Relaxed structures from a DFT study of Er on Al's site in Al7BN8 (Cm)

They can include metastable forms and reference structures, such as a clean host or a free molecule. Learned potentials proposed many of the starting structures, and made any amorphous part.

A periodic cell (Al41B6ErN48, charge +2), relaxed in HSE06 with forces of up to 0.12 eV/Å left:
96
Lattice="9.7657 0 0.0055 4.8829 -9.1373 0.0027 -0.0177 0 -10.5579" pbc="T T T"
Al 4.88 -3.034 -10.551
N 8.031 -3.064 -10.497
Al 9.912 -3.039 -10.536
Al 12.306 -7.646 -9.882
N 5.356 -7.604 -9.674
N 10.336 -7.553 -9.681
Al 7.384 -4.638 -9.747
N 10.424 -4.574 -9.657
Al 7.375 -1.575 -9.66
Al 2.496 -1.522 -9.668
Al 2.503 -4.601 -9.646
N 5.495 -4.526 -9.623
N 5.517 -1.543 -9.611
N 10.381 -1.473 -9.628
Er 7.587 -7.559 -9.418
N 8.085 -5.416 -8.185
N 12.64 -7.793 -8.048
Al 4.706 -7.509 -7.959
Al 10.749 -7.489 -7.884
Al 9.771 -4.667 -7.935
Al 4.982 -1.457 -7.863
Al 9.831 -1.524 -7.88
Al 4.993 -4.514 -7.848
N 3.055 -4.637 -7.726
N 7.893 -1.722 -7.739
N 3.075 -1.427 -7.71
N 6.881 -8.281 -7.3
N 10.405 -9.065 -6.985
N 5.498 -8.972 -7.042
N 5.376 -6.06 -6.997
N 10.355 -3.07 -7.048
N 5.741 -2.963 -6.961
Al 7.405 -0.086 -6.959
Al 7.173 -6.314 -6.884
N 10.728 -5.931 -6.913
Al 2.441 -3.034 -6.946
B 7.203 -2.661 -6.758
B 2.741 -0.271 -6.759
B 12.174 -5.62 -6.722
N 12.74 -5.992 -5.357
N 7.84 -2.986 -5.431
N 7.994 -6.11 -5.278
Al 9.755 -3.017 -5.304
N 3.066 -0.118 -5.306
Al 4.977 -9.086 -5.217
Al 9.837 -9.127 -5.229
N 12.877 -9.11 -5.242
Al 9.86 -6.063 -5.235
Al 4.858 -6.049 -5.249
N 3.099 -3.042 -5.241
Al 4.966 -3.022 -5.212
N 5.51 -7.558 -4.374
Al 7.389 -7.605 -4.356
N 10.387 -7.603 -4.366
Al 12.251 -7.602 -4.351
N 5.493 -4.56 -4.368
Al 7.358 -4.585 -4.404
N 10.35 -4.501 -4.368
N 10.374 -1.521 -4.382
Al 2.461 -4.477 -4.287
Al 2.487 -1.6 -4.287
N 5.523 -1.497 -4.337
Al 7.384 -1.454 -4.3
Al 4.983 -7.603 -2.582
Al 9.853 -7.592 -2.583
N 7.945 -7.505 -2.567
N 7.924 -4.643 -2.616
Al 4.979 -4.526 -2.579
Al 9.826 -4.55 -2.591
Al 4.962 -1.531 -2.559
Al 9.863 -1.501 -2.576
N 12.833 -7.72 -2.541
N 3.058 -4.397 -2.505
N 3.047 -1.682 -2.499
N 7.951 -1.396 -2.518
N 10.629 -9.131 -1.767
N 5.72 -6.06 -1.783
N 10.461 -6.066 -1.774
B 7.366 -6.043 -1.804
B 7.365 -0.042 -1.758
N 5.576 -9.125 -1.736
Al 12.29 -6.058 -1.739
Al 7.412 -3.05 -1.695
B 2.474 -3.038 -1.711
N 5.573 -3.028 -1.696
N 10.609 -3.03 -1.735
Al 2.531 -0.001 -1.716
N 7.908 -5.975 -0.389
N 7.872 -0.071 -0.226
Al 9.79 -6.015 -0.074
N 3.005 -3.063 -0.096
Al 4.897 -9.125 -0.033
Al 5.022 -6.059 -0.029
N 12.908 -6.06 -0.012
N 3.238 -0.137 -0.041
Al 5.078 -0.027 -0.018

A periodic cell (Al41B6ErN48), relaxed in HSE06:
96
Lattice="9.7657 0 0.0055 4.8829 -9.1373 0.0027 -0.0177 0 -10.5579" pbc="T T T"
N 12.852 -6.084 -10.549
N 8.023 -3.001 -10.524
Al 9.903 -3.033 -10.536
Al 7.396 -4.56 -9.759
Al 2.53 -4.588 -9.651
N 10.456 -4.56 -9.678
Al 2.485 -1.532 -9.66
N 5.308 -7.626 -9.627
N 10.282 -7.564 -9.62
Al 12.231 -7.562 -9.633
Er 7.494 -7.526 -9.572
N 5.5 -4.539 -9.646
N 5.498 -1.554 -9.611
Al 7.357 -1.551 -9.623
N 10.356 -1.478 -9.623
N 8.096 -5.118 -8.18
Al 9.853 -4.68 -7.935
Al 5.02 -4.585 -7.854
Al 4.908 -1.489 -7.861
Al 4.906 -7.612 -7.83
Al 9.858 -7.625 -7.771
N 12.771 -7.477 -7.772
N 3.085 -4.709 -7.794
Al 9.853 -1.551 -7.836
N 3.012 -1.449 -7.787
N 7.893 -1.632 -7.73
N 7.994 -7.911 -7.475
N 5.556 -6.11 -6.98
N 10.656 -6.105 -6.982
B 12.235 -6.098 -6.966
Al 2.468 -3.095 -6.997
N 10.374 -3.117 -7.035
N 5.74 -2.984 -6.98
N 0.808 -0.02 -6.99
N 5.556 -0.029 -6.962
Al 12.257 -9.08 -6.933
Al 7.404 -6.221 -6.937
B 2.481 -0.04 -6.896
B 7.198 -2.625 -6.781
N 12.76 -6.093 -5.38
N 7.829 -2.962 -5.436
Al 4.883 -6.093 -5.269
Al 9.897 -6.081 -5.253
N 3.107 -3.058 -5.272
Al 9.754 -3.046 -5.309
N 2.959 -0.068 -5.304
Al 4.855 -0.006 -5.254
N 12.9 -9.116 -5.223
N 8.019 -6.06 -5.225
Al 4.966 -3.031 -5.231
Al 0.131 0.001 -5.24
N 5.503 -7.586 -4.353
Al 7.385 -7.585 -4.358
N 10.377 -7.637 -4.363
N 5.479 -4.576 -4.372
Al 7.348 -4.56 -4.412
Al 2.491 -4.542 -4.369
N 10.377 -4.525 -4.377
N 10.346 -1.566 -4.354
Al 12.258 -7.628 -4.341
Al 2.462 -1.6 -4.341
N 5.495 -1.498 -4.336
Al 7.368 -1.434 -4.304
Al 4.97 -7.615 -2.575
Al 9.835 -7.593 -2.586
N 7.919 -4.606 -2.626
Al 9.831 -4.556 -2.605
Al 4.962 -4.54 -2.584
Al 4.941 -1.53 -2.564
Al 9.843 -1.507 -2.567
N 12.815 -7.741 -2.505
N 7.924 -7.486 -2.543
N 3.047 -4.43 -2.531
N 3.027 -1.691 -2.534
N 7.928 -1.362 -2.493
N 10.604 -9.125 -1.751
N 5.706 -6.069 -1.755
N 10.449 -6.075 -1.77
B 7.373 -6.024 -1.799
N 5.547 -9.13 -1.704
B 12.218 -9.124 -1.716
Al 12.275 -6.078 -1.722
B 2.466 -3.048 -1.728
N 5.556 -3.032 -1.71
Al 7.397 -3.022 -1.703
N 10.598 -3.039 -1.738
Al 2.509 -0.024 -1.738
N 7.95 -5.89 -0.404
N 12.699 -9.131 -0.106
Al 9.809 -6.01 -0.053
N 3.004 -3.063 -0.14
N 3.219 -0.156 -0.072
Al 14.602 -9.133 0.005
Al 4.967 -6.073 0
Al 4.892 -3.036 0.001
Al 5.063 -0.023 0.003

A periodic cell (Al41B6ErN48, charge -1, net moment 1 μB), relaxed in HSE06 with forces of up to 0.19 eV/Å left:
96
Lattice="9.7657 0 0.0055 4.8829 -9.1373 0.0027 -0.0177 0 -10.5579" pbc="T T T"
Al 4.948 -6.073 -10.548
N 12.841 -6.085 -10.541
Al 4.887 -3.059 -10.549
N 8.026 -3.023 -10.526
Al 9.896 -3.036 -10.53
Al 2.519 -1.555 -9.666
N 5.273 -7.639 -9.629
Er 7.465 -7.597 -9.581
N 10.316 -7.602 -9.63
Al 12.251 -7.584 -9.632
Al 2.484 -4.607 -9.632
N 5.508 -4.558 -9.636
N 10.384 -4.567 -9.622
Al 7.42 -4.546 -9.624
N 5.522 -1.577 -9.617
Al 7.386 -1.56 -9.621
N 10.396 -1.483 -9.638
Al 4.984 -4.577 -7.854
Al 9.796 -4.572 -7.857
Al 4.955 -1.511 -7.85
Al 4.901 -7.601 -7.824
Al 9.845 -7.609 -7.793
N 12.76 -7.47 -7.761
N 3.056 -4.715 -7.795
N 7.944 -1.604 -7.792
Al 9.863 -1.528 -7.848
N 3.047 -1.436 -7.807
N 7.894 -4.307 -7.731
N 7.985 -7.858 -7.472
Al 12.267 -9.133 -6.957
N 5.57 -6.097 -7.002
Al 7.438 -6.075 -7.007
N 10.611 -6.071 -6.987
B 12.22 -6.088 -6.983
Al 2.505 -3.068 -6.994
N 10.431 -3.054 -6.996
N 5.707 -3.028 -7.004
B 7.347 -3.011 -6.983
N 0.826 0.001 -6.99
N 5.559 -0.015 -6.972
B 7.362 -9.132 -6.881
N 12.765 -6.095 -5.392
N 7.863 -3.006 -5.394
Al 4.901 -6.09 -5.285
N 3.136 -3.064 -5.267
Al 5.009 -3.035 -5.262
Al 9.761 -3.048 -5.285
N 2.971 -0.063 -5.311
Al 4.872 -0.006 -5.266
N 12.909 -9.13 -5.234
N 8.022 -6.062 -5.245
Al 9.894 -6.084 -5.246
Al 0.135 -0.005 -5.243
N 5.509 -7.586 -4.36
Al 7.394 -7.579 -4.376
N 10.387 -7.637 -4.359
Al 12.27 -7.641 -4.357
N 5.493 -4.583 -4.369
Al 7.372 -4.566 -4.402
Al 2.506 -4.547 -4.374
N 10.395 -4.537 -4.358
Al 2.483 -1.605 -4.35
Al 7.383 -1.479 -4.35
N 10.369 -1.561 -4.345
N 5.503 -1.5 -4.347
Al 4.982 -7.618 -2.581
Al 9.841 -7.602 -2.58
N 7.921 -4.639 -2.598
Al 9.838 -4.575 -2.588
Al 4.964 -4.548 -2.589
Al 4.956 -1.543 -2.576
Al 9.848 -1.515 -2.567
N 12.826 -7.743 -2.515
N 7.931 -7.5 -2.546
N 3.048 -4.448 -2.529
N 3.038 -1.712 -2.541
N 7.934 -1.383 -2.507
B 7.364 -5.997 -1.769
Al 2.526 -0.042 -1.755
N 5.737 -0.002 -1.766
N 5.561 -9.136 -1.709
N 5.704 -6.072 -1.747
N 10.44 -6.088 -1.733
Al 12.269 -6.094 -1.715
B 2.473 -3.069 -1.73
N 10.602 -3.052 -1.73
N 5.558 -3.044 -1.711
Al 7.4 -3.039 -1.694
B 7.347 -0.008 -1.734
N 7.924 -5.895 -0.348
N 3.002 -3.102 -0.137
N 3.26 -0.201 -0.105
N 7.83 -0.01 -0.135
Al 9.777 -6.043 -0.006
Al 5.094 -0.05 -0.004
Al 9.723 -0.013 -0.005

A periodic cell (Al41B6ErN48, charge -2), relaxed in HSE06 with forces of up to 0.21 eV/Å left:
96
Lattice="9.7657 0 0.0055 4.8829 -9.1373 0.0027 -0.0177 0 -10.5579" pbc="T T T"
Al 4.929 -6.1 -10.546
N 8.021 -3.069 -10.536
N 5.508 -4.586 -9.661
N 10.387 -4.575 -9.658
Al 2.516 -1.582 -9.682
N 10.39 -1.497 -9.659
N 5.266 -7.66 -9.637
N 10.311 -7.624 -9.649
Al 12.232 -7.599 -9.642
Al 2.481 -4.617 -9.646
Al 7.441 -4.637 -9.597
N 5.521 -1.587 -9.639
Al 7.384 -1.584 -9.642
Er 7.458 -7.617 -9.528
Al 5 -4.567 -7.872
Al 9.725 -4.614 -7.904
N 3.041 -1.503 -7.852
Al 4.93 -1.502 -7.874
Al 9.853 -1.543 -7.867
Al 4.895 -7.601 -7.831
Al 9.794 -7.565 -7.812
N 12.76 -7.466 -7.778
N 3.063 -4.733 -7.812
N 7.938 -1.545 -7.827
N 7.851 -4.192 -7.72
N 7.951 -7.907 -7.434
Al 7.478 -6.032 -7.116
N 10.413 -9.132 -6.993
Al 12.24 -9.11 -6.979
N 5.582 -6.096 -7.03
N 10.631 -6.071 -6.999
B 12.226 -6.086 -7.005
Al 2.489 -3.097 -7.02
N 10.413 -3.079 -7.029
N 5.681 -2.998 -7.022
B 7.339 -2.943 -6.997
N 0.81 -0.013 -6.988
B 7.311 -9.11 -6.839
N 7.85 -2.941 -5.467
N 12.783 -6.103 -5.411
Al 4.917 -6.087 -5.315
Al 9.889 -6.069 -5.273
N 8.015 -6.039 -5.288
N 3.133 -3.064 -5.288
Al 9.746 -3.064 -5.312
Al 5.004 -3.026 -5.284
N 2.945 -0.073 -5.295
Al 0.1 -0.017 -5.255
Al 4.851 -0.004 -5.288
N 12.879 -9.115 -5.246
Al 7.396 -4.495 -4.467
N 5.491 -7.596 -4.382
Al 7.369 -7.556 -4.422
N 10.348 -7.63 -4.366
Al 12.238 -7.626 -4.378
Al 2.537 -4.558 -4.396
N 5.504 -4.581 -4.394
N 10.449 -4.543 -4.405
Al 2.46 -1.625 -4.359
N 10.345 -1.571 -4.357
N 5.492 -1.493 -4.36
Al 7.374 -1.476 -4.354
N 8.061 -4.258 -2.812
Al 4.917 -7.673 -2.621
Al 9.82 -7.585 -2.58
N 7.871 -7.54 -2.551
Al 5.011 -4.572 -2.607
Al 9.847 -4.52 -2.643
N 3.046 -1.729 -2.559
Al 4.957 -1.549 -2.589
Al 9.811 -1.549 -2.582
N 12.786 -7.723 -2.536
N 3.082 -4.466 -2.545
N 7.903 -1.3 -2.502
N 10.59 -9.128 -1.778
B 12.213 -9.132 -1.753
N 5.684 -6.168 -1.769
Al 2.497 -0.106 -1.755
B 7.218 -6.409 -1.667
N 10.403 -6.061 -1.75
Al 12.238 -6.079 -1.727
B 2.489 -3.077 -1.733
N 5.561 -3.054 -1.725
Al 7.412 -2.989 -1.722
N 10.645 -3.044 -1.738
N 0.653 -0.026 -1.733
N 7.87 -5.972 -0.462
N 3.019 -3.118 -0.156
N 3.248 -0.213 -0.117
N 7.82 -0.014 -0.148
Al 9.726 -6.061 0
N 12.846 -6.102 0
Al 4.919 -3.077 -0.003
Al 9.909 -3.053 0.004
Al 5.081 -0.062 -0.017
Al 9.71 -0.029 -0.017

A periodic cell (Al41B6ErN48, charge +1, net moment 1 μB), relaxed in HSE06 with forces of up to 0.10 eV/Å left:
96
Lattice="9.7657 0 0.0055 4.8829 -9.1373 0.0027 -0.0177 0 -10.5579" pbc="T T T"
N 8.021 -3.014 -10.523
Al 9.904 -3.032 -10.544
Al 7.382 -4.562 -9.768
Al 2.532 -4.586 -9.66
N 10.455 -4.561 -9.684
Al 2.472 -1.516 -9.67
N 5.353 -7.622 -9.621
N 10.275 -7.563 -9.618
Al 12.242 -7.565 -9.646
N 5.498 -4.539 -9.646
N 5.49 -1.552 -9.611
Al 7.352 -1.552 -9.632
N 10.347 -1.481 -9.626
Er 7.539 -7.467 -9.508
N 8.114 -5.218 -8.227
Al 9.855 -4.69 -7.945
Al 4.999 -4.584 -7.86
Al 4.905 -1.496 -7.863
Al 4.895 -7.618 -7.839
Al 9.957 -7.617 -7.776
N 12.762 -7.484 -7.778
N 3.077 -4.711 -7.796
Al 9.832 -1.569 -7.848
N 2.996 -1.447 -7.784
N 7.88 -1.643 -7.734
N 8 -7.948 -7.363
N 5.544 -6.113 -6.984
N 10.661 -6.096 -6.975
B 12.242 -6.091 -6.961
Al 2.455 -3.106 -6.997
N 10.36 -3.128 -7.041
N 5.735 -2.99 -6.981
N 0.799 -0.039 -6.999
N 5.555 -0.033 -6.963
Al 12.265 -9.092 -6.935
Al 7.369 -6.162 -6.904
B 2.432 -0.131 -6.91
B 7.188 -2.619 -6.774
N 12.756 -6.09 -5.384
N 7.825 -2.965 -5.437
Al 4.873 -6.093 -5.264
N 3.103 -3.05 -5.275
Al 9.752 -3.043 -5.309
N 2.968 -0.048 -5.346
N 12.894 -9.119 -5.224
N 8.028 -6.061 -5.227
Al 9.911 -6.075 -5.243
Al 4.964 -3.034 -5.229
Al 0.119 -0.001 -5.241
Al 4.875 -0.01 -5.248
N 5.502 -7.589 -4.361
Al 7.376 -7.579 -4.356
N 10.377 -7.638 -4.364
N 5.481 -4.579 -4.375
Al 7.348 -4.554 -4.4
Al 2.491 -4.536 -4.365
N 10.376 -4.518 -4.375
N 10.354 -1.559 -4.359
Al 12.258 -7.628 -4.34
Al 2.463 -1.6 -4.337
N 5.492 -1.501 -4.335
Al 7.366 -1.436 -4.298
Al 4.964 -7.616 -2.579
Al 9.836 -7.593 -2.587
N 7.921 -7.482 -2.554
N 7.918 -4.622 -2.616
Al 9.835 -4.552 -2.604
Al 4.96 -4.54 -2.585
Al 4.942 -1.528 -2.56
Al 9.844 -1.502 -2.567
N 12.812 -7.742 -2.507
N 3.046 -4.422 -2.532
N 3.028 -1.672 -2.531
N 7.928 -1.365 -2.492
N 5.707 -6.072 -1.765
N 10.452 -6.074 -1.774
B 7.362 -6.04 -1.819
N 5.547 -9.126 -1.706
N 10.603 -9.122 -1.747
B 12.219 -9.122 -1.718
Al 12.28 -6.076 -1.726
B 2.464 -3.043 -1.729
N 5.557 -3.033 -1.711
Al 7.396 -3.024 -1.705
N 10.599 -3.034 -1.742
Al 2.506 -0.007 -1.722
N 7.932 -5.928 -0.409
N 12.707 -9.131 -0.105
Al 9.823 -6.007 -0.064
N 2.999 -3.051 -0.141
Al 14.617 -9.125 0.007
Al 4.978 -6.079 -0.006
N 12.878 -6.085 0.007
Al 4.887 -3.035 -0.004
N 3.203 -0.109 -0.043
Al 5.051 -0.025 -0.001

A periodic cell (Al41B6ErN48, charge +4), relaxed in HSE06 with forces of up to 0.58 eV/Å left:
96
Lattice="9.7657 0 0.0055 4.8829 -9.1373 0.0027 -0.0177 0 -10.5579" pbc="T T T"
N 12.755 -6.063 -10.543
Al 4.802 -6.015 -10.524
N 8.004 -3.094 -10.521
Al 9.887 -3.06 -10.525
Al 10.14 -6.126 -10.422
N 10.549 -7.704 -9.659
N 5.26 -7.629 -9.689
Al 12.404 -7.656 -9.645
Al 2.494 -4.554 -9.596
N 5.506 -4.579 -9.63
N 10.391 -4.547 -9.553
N 5.477 -1.594 -9.607
Al 7.355 -1.555 -9.636
Al 2.469 -1.489 -9.65
N 10.361 -1.511 -9.623
N 8.373 -6.036 -9.393
Al 7.332 -4.325 -9.378
N 8.371 -6.709 -8.306
Al 4.961 -7.62 -7.854
Al 10.118 -7.567 -7.908
Al 9.795 -1.551 -7.859
N 12.802 -7.476 -7.754
N 3.053 -4.715 -7.787
Al 4.936 -4.571 -7.828
Al 9.838 -4.493 -7.777
N 7.894 -1.586 -7.785
Al 4.945 -1.502 -7.834
N 2.993 -1.397 -7.754
N 7.908 -4.192 -7.63
N 10.377 -9.1 -6.994
Al 12.244 -9.121 -6.951
N 5.565 -6.108 -7.01
B 12.256 -6.083 -6.971
N 10.622 -6.038 -6.989
Al 2.491 -3.111 -6.962
N 5.683 -3.022 -6.994
N 0.857 -0.044 -6.995
Al 7.346 -5.814 -6.933
N 10.432 -3.003 -6.942
B 7.332 -2.938 -6.927
B 2.293 -0.45 -6.785
N 12.733 -6.109 -5.396
N 7.845 -2.991 -5.353
N 2.94 -0.094 -5.441
Al 4.856 -6.111 -5.285
N 8.005 -6.112 -5.28
Al 9.889 -6.103 -5.253
N 3.125 -3.103 -5.26
Al 4.992 -3.055 -5.251
Al 4.867 -0.028 -5.281
Al 9.742 -3.035 -5.239
Al 0.075 -0.026 -5.233
N 7.986 -0.005 -5.236
Al 7.328 -7.633 -4.488
N 10.326 -7.655 -4.351
Al 12.224 -7.658 -4.368
N 5.478 -7.611 -4.367
Al 2.464 -4.572 -4.373
N 5.488 -4.619 -4.365
Al 7.359 -4.564 -4.436
Al 2.467 -1.665 -4.363
N 5.473 -1.51 -4.36
N 10.346 -4.56 -4.342
Al 7.348 -1.478 -4.331
N 10.369 -1.548 -4.32
Al 4.907 -7.699 -2.613
Al 9.837 -7.639 -2.575
N 7.87 -4.769 -2.57
Al 9.829 -4.613 -2.574
Al 4.903 -4.543 -2.611
N 3.057 -1.809 -2.581
Al 4.974 -1.583 -2.591
Al 9.812 -1.55 -2.558
N 12.779 -7.772 -2.513
N 7.853 -7.46 -2.541
N 3.002 -4.497 -2.516
N 7.906 -1.427 -2.496
B 7.184 -6.065 -2.326
N 5.759 -6.13 -1.761
Al 2.514 -0.265 -1.822
N 5.699 -0.038 -1.764
N 10.345 -6.124 -1.667
Al 12.215 -6.131 -1.735
B 2.442 -3.132 -1.724
N 5.532 -3.093 -1.707
Al 7.354 -3.073 -1.68
N 10.571 -3.086 -1.724
B 7.323 -0.054 -1.728
N 0.704 -0.012 -1.695
N 7.853 -0.069 -0.17
Er 7.186 -7.38 -0.121
N 2.972 -3.07 -0.121
N 3.215 -0.128 -0.113
Al 4.868 -3.05 0.002
Al 5.085 -0.062 0.002
Al 9.702 -0.082 -0.007

A periodic cell (Al41B6ErN48, charge +3, net moment 1 μB), relaxed in DD-RSH-CAM with forces of up to 0.27 eV/Å left:
96
Lattice="9.7657 0 0.0055 4.8829 -9.1373 0.0027 -0.0177 0 -10.5579" pbc="T T T"
N 8.038 -3.05 -10.516
Al 9.918 -3.035 -10.549
Al 12.29 -7.649 -9.893
Al 7.383 -4.606 -9.779
N 5.363 -7.603 -9.652
N 10.329 -7.549 -9.678
Al 2.513 -4.606 -9.67
N 10.44 -4.57 -9.675
Al 7.369 -1.569 -9.681
Al 2.492 -1.53 -9.685
N 5.497 -4.527 -9.63
N 5.515 -1.541 -9.62
N 10.378 -1.478 -9.612
Er 7.586 -7.529 -9.372
N 8.113 -5.321 -8.21
N 12.626 -7.805 -8.06
Al 4.664 -7.485 -7.969
Al 9.825 -4.656 -7.951
Al 10.757 -7.493 -7.886
Al 4.975 -4.513 -7.863
Al 9.772 -1.586 -7.89
Al 5.015 -1.472 -7.869
N 3.056 -4.649 -7.725
N 7.87 -1.733 -7.738
N 3.111 -1.459 -7.707
N 6.713 -8.543 -7.269
N 5.423 -8.993 -7.064
N 10.41 -9.071 -6.992
N 5.412 -6.069 -7.004
N 10.37 -3.076 -7.039
N 5.742 -2.984 -6.955
Al 7.4 -0.091 -6.964
Al 7.203 -5.992 -6.862
N 10.735 -5.935 -6.916
Al 2.451 -3.055 -6.937
B 7.199 -2.669 -6.751
B 12.174 -5.623 -6.717
B 2.766 -0.395 -6.734
N 12.748 -5.991 -5.365
N 7.842 -2.989 -5.427
N 7.998 -6.095 -5.271
Al 9.76 -3.02 -5.296
N 3.075 -0.106 -5.33
Al 4.937 -9.107 -5.184
Al 9.853 -9.127 -5.235
N 12.861 -9.109 -5.246
Al 4.86 -6.056 -5.246
Al 9.876 -6.058 -5.234
N 3.103 -3.039 -5.234
Al 4.969 -3.026 -5.204
N 5.51 -7.572 -4.385
Al 7.385 -7.594 -4.353
N 10.381 -7.601 -4.373
Al 12.244 -7.599 -4.351
N 5.501 -4.568 -4.37
Al 7.362 -4.569 -4.362
N 10.356 -4.501 -4.367
N 10.38 -1.52 -4.378
Al 2.466 -4.476 -4.284
Al 2.491 -1.601 -4.278
N 5.517 -1.496 -4.337
Al 7.373 -1.452 -4.298
N 12.835 -7.712 -2.552
Al 4.982 -7.603 -2.58
Al 9.856 -7.591 -2.586
N 7.947 -7.503 -2.571
N 7.936 -4.64 -2.596
Al 4.98 -4.529 -2.576
Al 9.838 -4.548 -2.588
Al 4.966 -1.528 -2.554
Al 9.865 -1.496 -2.567
N 3.062 -4.392 -2.506
N 3.051 -1.668 -2.497
N 7.951 -1.389 -2.526
N 10.626 -9.127 -1.763
N 5.724 -6.062 -1.783
N 10.467 -6.067 -1.778
B 7.37 -6.047 -1.79
B 7.366 -0.039 -1.756
N 5.577 -9.119 -1.73
Al 7.413 -9.126 -1.702
Al 12.296 -6.056 -1.743
B 2.479 -3.033 -1.719
N 5.578 -3.03 -1.704
Al 7.415 -3.037 -1.706
N 10.616 -3.025 -1.741
N 7.91 -5.988 -0.372
N 7.879 -0.064 -0.23
Al 9.803 -6.016 -0.083
N 3.014 -3.06 -0.097
Al 4.903 -9.124 -0.026
Al 5.027 -6.067 -0.032
N 12.917 -6.072 -0.015
Al 4.902 -3.033 -0.004
N 3.22 -0.116 -0.017
Al 5.063 -0.023 -0.017

A periodic cell (Al41B6ErN48, charge +2), relaxed in DD-RSH-CAM with forces of up to 0.13 eV/Å left:
96
Lattice="9.7657 0 0.0055 4.8829 -9.1373 0.0027 -0.0177 0 -10.5579" pbc="T T T"
Al 4.882 -3.037 -10.55
N 8.029 -3.064 -10.498
Al 9.909 -3.041 -10.537
Al 12.313 -7.649 -9.881
N 5.337 -7.606 -9.676
N 10.344 -7.556 -9.681
Al 7.387 -4.641 -9.748
N 10.422 -4.576 -9.658
Al 7.372 -1.578 -9.66
Al 2.496 -1.526 -9.675
Al 2.499 -4.601 -9.649
N 5.496 -4.53 -9.623
N 5.517 -1.545 -9.609
N 10.381 -1.476 -9.628
Er 7.577 -7.57 -9.428
N 8.084 -5.418 -8.184
N 12.643 -7.8 -8.051
Al 4.706 -7.513 -7.957
Al 10.764 -7.494 -7.885
Al 9.775 -4.674 -7.936
Al 4.986 -1.454 -7.861
Al 9.83 -1.529 -7.881
Al 4.992 -4.514 -7.848
N 3.053 -4.631 -7.724
N 7.892 -1.72 -7.734
N 3.078 -1.423 -7.706
N 6.876 -8.283 -7.291
N 10.414 -9.066 -6.983
N 5.49 -8.971 -7.04
N 5.377 -6.06 -6.998
N 10.358 -3.07 -7.047
N 5.741 -2.96 -6.957
Al 7.41 -0.085 -6.958
Al 7.171 -6.309 -6.881
N 10.733 -5.935 -6.915
Al 2.444 -3.029 -6.943
B 7.202 -2.656 -6.753
B 2.738 -0.268 -6.756
B 12.173 -5.614 -6.719
N 12.742 -5.986 -5.356
N 7.84 -2.981 -5.427
N 7.994 -6.109 -5.277
Al 4.858 -6.046 -5.251
Al 9.755 -3.016 -5.305
N 3.071 -0.117 -5.306
Al 4.975 -9.083 -5.216
Al 9.84 -9.126 -5.229
N 12.877 -9.107 -5.24
Al 9.862 -6.062 -5.236
N 3.099 -3.039 -5.238
Al 4.966 -3.019 -5.209
N 5.509 -7.556 -4.373
Al 7.388 -7.603 -4.356
N 10.388 -7.601 -4.367
Al 12.25 -7.6 -4.352
N 5.492 -4.558 -4.368
Al 7.356 -4.583 -4.403
N 10.349 -4.5 -4.369
N 10.374 -1.518 -4.383
Al 2.46 -4.472 -4.289
Al 2.488 -1.597 -4.29
N 5.523 -1.494 -4.335
Al 7.381 -1.449 -4.298
Al 4.985 -7.603 -2.581
Al 9.854 -7.592 -2.584
N 7.946 -7.509 -2.569
N 7.923 -4.64 -2.618
Al 9.825 -4.551 -2.593
Al 4.979 -4.527 -2.578
Al 4.962 -1.532 -2.558
Al 9.863 -1.5 -2.578
N 12.835 -7.716 -2.543
N 3.057 -4.4 -2.508
N 3.046 -1.682 -2.505
N 7.95 -1.397 -2.52
N 10.628 -9.133 -1.766
N 5.719 -6.059 -1.779
N 10.461 -6.066 -1.778
B 7.367 -6.04 -1.799
B 7.364 -0.044 -1.756
N 5.576 -9.126 -1.736
Al 12.287 -6.056 -1.739
B 2.473 -3.038 -1.714
N 5.571 -3.028 -1.696
Al 7.41 -3.05 -1.696
N 10.606 -3.031 -1.735
Al 2.531 -0.006 -1.718
N 7.917 -5.969 -0.39
N 7.872 -0.072 -0.225
Al 9.797 -6.017 -0.078
N 3.007 -3.066 -0.095
Al 4.894 -9.129 -0.035
Al 5.012 -6.06 -0.028
N 12.901 -6.061 -0.013
N 3.243 -0.146 -0.047
Al 5.08 -0.031 -0.018
